First-principles data

aqueous H$_2$O$_2$–HF oxidation of the Ge–H bond of GeH$_2$(GeH$_3$)–H as a molecular model of germanium, one-step oxidation mechanism, with 3 additional explicit waters, etchant as a preformed complex at 1 M | LC-ωPBE-D3(BJ)/SMD//B3LYP-D4 (remark: this method missed its lab check; B3LYP-D4 and ωB97M-V disagree, so the saddle may be misplaced; ωB97M-V's barriers for Ge and SiGe are far above those from measured etch rates) | Gibbs energy barrier at 25 °C (largest rise from the reactants or any minimum reached first) 170.9 kJ/mol | log10 of the Eyring rate per bond in s⁻¹ (25 °C, 1 mol/L of preassociated etchant) -17.2
hydroxylated β-Ga$_2$O$_3$(010) with a terminal-OH coverage of 5.8 per nm² and a bridging-OH coverage of 5.8 per nm², reaction O-InCl2* + H2O → O-InCl(OH)* + HCl (co-reactant's ligand exchange; following O-H* + InCl3 → O-InCl2* + HCl; the grafted In is bonded to one O and two OH of the surface), surface cell area 1.37 nm² | transition-state theory on ωB97M-V//r2SCAN+rVV10 (remark: r2SCAN+rVV10 missed its lab check on barriers; the barrier may be largely the molecule's release from another site; the products lie above the transition state) | log10 of the rate of crossing the barrier in s⁻¹ (from the gas at 1 Torr, per free site, 100 °C) -2.9 | log10 of the rate of crossing the barrier in s⁻¹ (from the gas at 1 Torr, per free site, 200 °C) -1.9 | log10 of the rate of crossing the barrier in s⁻¹ (from the gas at 1 Torr, per free site, 300 °C) -1.3 | log10 of the rate of crossing the barrier in s⁻¹ (from the gas at 1 Torr, per free site, 400 °C) -0.9 | log10 of the rate constant of crossing the barrier in s⁻¹ (from the adsorbed state, 100 °C) -1.8 | log10 of the rate constant of crossing the barrier in s⁻¹ (from the adsorbed state, 200 °C) 1.2
MgAl2O4 spinel (Fd-3m), interstitial Pd, with the pure elements as reservoirs | HSE06 (remark: a lower state may be missing; a hybrid suits this metal reservoir poorly; not checked against measurements) | formation energy with Fermi level at valence band top (charge -2) 20.04 eV
Si-Si bond oxidation in an aqueous medium with ClO⁻ as the oxidant (silicon represented by a SiH(OH)$_2$-SiH$_3$ cluster), multistep oxidation in 1 M etchant with 3 extra explicit solvent waters | ωB97M-V/C-PCM//B3LYP-D4 (remark: this method missed its lab check) | Gibbs energy of the reactant complex relative to the separated reactants (25 °C) 7.8 kJ/mol | Gibbs energy of the first transition state relative to the separated reactants (Si-O forms, 25 °C) 32.0 kJ/mol | Gibbs energy of the intermediate relative to the separated reactants (adduct, 25 °C) 17.0 kJ/mol | Gibbs energy of the second transition state relative to the separated reactants (Si-O forms, Si-Si breaks and O-Cl breaks, 25 °C) 34.5 kJ/mol | Gibbs energy of the product complex relative to the separated reactants (25 °C) -534.3 kJ/mol
diffusion of N within the plane of the Σ3 (111)/[1-10] symmetric tilt GB of FCC Cu | RPBE (remark: the same calculation in r2SCAN missed its lab check) | migration barrier of the interstitial N (along [1-10]) 0.95 eV | migration barrier of the interstitial N (along [11-2]) 0.95 eV
baddeleyite (ZrO$_2$), complex formed by Ti at the Zr position and Ge at the Zr position, minimum-energy configuration at every charge state | HSE06 (remark: the pair may not be bound; the supercell may bias an open shell's anisotropy; not checked against measurements) | slope of the formation energy with tensile biaxial strain in the (001) plane (charge -3, Fermi level at the valence band top) -196 meV/% | slope of the formation energy with tensile strain under uniaxial stress along [100] (charge -3, Fermi level at the valence band top) -159 meV/%
Si, complex formed by an interstitial Mn atom and Au on a lattice site, charge -1, spin 5/2, about C3v symmetry, nucleus: Si with 3 Si at 2.32 Å and 1 Au at 2.33 Å, 4.84 Å from the atom with the most spin | DD-PBE0 on HSE06 geometries (remark: sensitive to the k-mesh; the isotropic part lacks core polarization) | isotropic ²⁹Si hyperfine coupling a 3.18 MHz | axial ²⁹Si hyperfine coupling b (A∥ = a + 2b) -0.15 MHz
Al(C2H5)2Cl adsorbed on Al-terminated D023-ZrAl3(110) | rev-vdW-DF2 (remark: this method missed its lab check on binding energies; some starts fell apart, so it may be short-lived) | harmonic free energy of adsorption at 10 Pa (200 °C) -0.27 eV | harmonic free energy of adsorption at 10 Pa (300 °C) 0.00 eV | harmonic free energy of adsorption at 10 Pa (400 °C) 0.28 eV
a-Si:H (10% H, H$_{12}$Si$_{108}$ cell), reaction Si-Si + H2S → Si-SH + H-Si of one molecule with one Si-Si bond, one Si–Si bond (2.39 Å) chosen for a low-lying TS, with 4 Si around the attacked atom and 4 Si around the leaving atom, whose other bonds lie at 94°, 120° and 124° to it | rev-vdW-DF2 on r2SCAN+rVV10 geometries (remark: barely checked against measurements; a learned potential made the glass; other bonds change too; some cells of the glass have a lower form; probably about 0.2 eV too low, to judge by coupled cluster on molecules) | transition-state energy (relative to the free gas and the empty glass) 0.69 eV
h-BN (P63/mmc), B on N's site next to interstitial H, at the measured lattice, charge +1 | r2SCAN (remark: such values missed their lab check) | initial-state N 1s binding-energy shift from the perfect crystal (mean over 2 atoms 2.4 Å from the defect's centre) 1.59 eV | initial-state N 1s binding-energy shift from the perfect crystal (one atom 2.7 Å from the defect's centre) 0.95 eV | initial-state N 1s binding-energy shift from the perfect crystal (mean over 2 atoms 2.8 Å from the defect's centre) 0.92 eV | initial-state N 1s binding-energy shift from the perfect crystal (one atom 2.9 Å from the defect's centre) 0.93 eV | initial-state N 1s binding-energy shift from the perfect crystal (mean over 2 atoms 3.0 Å from the defect's centre) 0.98 eV
bixbyite In$_2$O$_3$, Re at the In position, charge +4, on the In site with 6 O at 2.13 to 2.23 Å, atom: O with 1 Re at 1.83 Å and 3 In at 2.38 to 2.49 Å, 1.8 Å from the defect | r2SCAN ΔSCF (remark: such values missed their lab check) | core-level O 1s binding-energy shift (relative to the perfect crystal) 2.70 eV | initial-state part of the O 1s shift (relative to the perfect crystal) 3.20 eV | final-state (screening) part of the O 1s shift (relative to the perfect crystal) -0.50 eV
fourth intermediate in the aqueous cleavage of the Si-O bond of Si(NH2)2(OH)-OSiH3 (a cluster model of silicon oxynitride) by H3PO4 with H3O⁺, 3 further explicit waters, etchant at 1 mol/L, its parts already together, associative path; at this point: adduct | ωB97M-V/SMD//B3LYP-D4 | Si-O Wiberg bond order (bond to the leaving group) 0.71 | intrinsic atomic orbital charge on the central Si 1.87 e | intrinsic atomic orbital charge on the leaving O -1.02 e